Calculated properties

Calculations on spinel MgAl₂S₄ with DFT-r2SCAN (remark: doubtful: it includes the strain energy of another functional's geometry) yield an E_f of -1.4 eV atom⁻¹. Calculations on a free-standing 2D crystal of Hf₃S₄Se₂ (No. 12) (1L) with PBE+D3(BJ) yield an E_f of -1.5 eV atom⁻¹. Calculations on LaY₂NbO₇ (No. 63) with DFT-PBEsol yield an E_f of -3.5 eV atom⁻¹. With DFT-PBEsol, we obtain for ordered Sn₀.₅Ge₀.₅SeS (No. 5) an E_f of -0.3 eV atom⁻¹. With DFT (LDA), we obtain for ordered Zr₀.₂₅Ti₀.₇₅Si (No. 6) an E_f of -0.9 eV atom⁻¹. Calculations on TiCrC2 (R-3m) with MACE-MPA-0 (machine-learned potential) yield an E_f of -0.5 eV atom⁻¹. Calculations on NbWSe₂Te₂ (No. 187) with r2SCAN+rVV10 yield an E_f of -0.5 eV atom⁻¹. With DFT-PBE, we obtain for Pt8Si3Ge (P4/mmm) an E_f of -0.6 eV atom⁻¹.